Q: What does ωB97X-D3(BJ) give for the gas-phase reaction Hf(CH3O)3Cp + SiH(OSiH3)3 → HfH(CH3O)3 + Si(OSiH3)3(cyclo[CHCHCHCHCH]) (second reactant: a molecular model of a hydride; surface modeled: silica)?
A: The r(Hf–H) for the bond formed in the first product is 1.87 Å, the Mayer bond index for the Hf-H bond formed in the first product is 0.95, the Hirshfeld partial charge on the Hf atom of the first product is 0.79 e, the r_Si–C (new bond in product 2) is 1.87 Å, the Mayer bond order (MBO) of the newly formed Si–C bond in the second product is 0.98 and the Hirshfeld net atomic charge on the silicon atom at the site of reaction in the second product is 0.56 e.